We ran HSE06 on r²SCAN geometries on a Ga atom (bonded to 5 O at 1.86 to 2.06 Å) in amorphous Ga2O3 (defect-free, quenched sample 2) (remark: such values missed their lab check; a learned potential made the glass) and found that its C_Q(⁷¹Ga) is 7.2 MHz.